DFT results

At the r²SCAN level, an O atom (bonded to 2 In and 1 Ga; 3.90 Å from the defect) at an O vacancy with one H 4.0 Å away (charge +1; as H on metal; the missing O was bonded to 1 In and 2 Zn; the metals nearest to the vacant site are Zn at 1.8 Å, In at 2.2 Å, Zn at 2.3 Å, In at 2.8 Å and Ga at 3.1 Å) in amorphous InGaZnO4 (cooled at 270 K/ps) (remark: not checked against measurements; a learned potential made the glass; includes a lasting rearrangement of the glass; without the cell's charged background, about 0.2 eV higher per unit of positive charge; with the core hole its sign may differ) shows an O 1s XPS binding energy shift (initial-state approximation) referenced to the mean of all O sites in the defect-free film of 0.05 eV and a change in the atom's initial-state O 1s binding energy on introducing the defect of 0.02 eV.